| Formula | Space group | Functional | Remark | Alloy formation enthalpy from the P222 parent compounds RbYCdN<sub>2</sub> and CsYCdN<sub>2</sub> [meV per atom] |
|---|---|---|---|---|
| orthorhombic CsRbY<sub>2</sub>Cd<sub>2</sub>N<sub>4</sub> | P222 | DFT (PBE) | doubtful: it includes the strain energy of another functional's geometry | 4.097 |